Crystal; Space group; Case; Method; Result
Hf2N2S; P63/mmc; (11-20) surface, 5.3 Å film; DFT (PBEsol); "average nearest-neighbour interatomic distance 2.138 angstrom; film thickness t from the outermost nuclear positions 6.152 angstrom; smallest interatomic separation 2.026 angstrom"
rhombohedral GeSe; -; sheet, 3 layers; rev-vdW-DF2; "average nearest-neighbour interatomic distance 2.588 angstrom; thickness between the outermost atoms 9.182 angstrom; average spacing between neighboring layers 3.892 angstrom"
AgAuCuSn; P3m1, trigonal; (11-20) surface plane, 6.3 Å film; DFT (PBEsol); "average nearest-neighbour interatomic distance 2.566 angstrom; film thickness t from the outermost nuclear positions 4.329 angstrom; smallest interatomic separation 2.540 angstrom"
LaGa2; P6/mmm; (11-20) surface, 10.7 Å film; DFT (PBEsol); "average nearest-neighbour interatomic distance 2.764 angstrom; film thickness t from the outermost nuclear positions 8.762 angstrom; smallest interatomic separation 2.466 angstrom"
Zr2CN; R-3m, rhombohedral; (11-20) surface plane, 6.5 Å film; DFT (PBEsol); "average nearest-neighbour interatomic distance 2.152 angstrom; film thickness t from the outermost nuclear positions 4.801 angstrom; smallest interatomic separation 2.137 angstrom"
TiGeO4; Cmmm, orthorhombic; (010) surface plane, 6.4 Å film; DFT (PBEsol); "average nearest-neighbour interatomic distance 1.843 angstrom; film thickness t from the outermost nuclear positions 5.972 angstrom; smallest interatomic separation 1.791 angstrom"
ordered Sn0.5Ge0.5; C2/m, monoclinic; (100) surface plane, 10.7 Å film; DFT (PBEsol); "average nearest-neighbour interatomic distance 2.714 angstrom; film thickness t from the outermost nuclear positions 9.777 angstrom; smallest interatomic separation 2.535 angstrom"
Ti3CN2; P-3m1, trigonal; (10-10) surface plane, 5.2 Å film; DFT (PBEsol); "average nearest-neighbour interatomic distance 1.922 angstrom; film thickness t from the outermost nuclear positions 3.974 angstrom; smallest interatomic separation 1.891 angstrom"
CoNiGeSi; Pmc2_1, orthorhombic; (010) surface plane, 17.7 Å film; DFT (PBE); "average nearest-neighbour interatomic distance 2.297 angstrom; film thickness t from the outermost nuclear positions 16.36 angstrom; smallest interatomic separation 2.241 angstrom"
ordered Hf0.75Zr0.25; P-6m2, hexagonal; (11-20) surface plane, 4.8 Å film; DFT (PBE); "average nearest-neighbour interatomic distance 2.982 angstrom; film thickness t from the outermost nuclear positions 3.033 angstrom; smallest interatomic separation 2.952 angstrom"
hcp Pb; -; (0001) surface plane, 5.8 Å film; DFT (PBE); "average nearest-neighbour interatomic distance 3.350 angstrom; film thickness t from the outermost nuclear positions 2.655 angstrom; smallest interatomic separation 3.350 angstrom"
NbIrGe; Pnma, orthorhombic; (010) surface plane, 3.9 Å film; DFT (PBE); "average nearest-neighbour interatomic distance 2.541 angstrom; film thickness t from the outermost nuclear positions 3.051 angstrom; smallest interatomic separation 2.504 angstrom"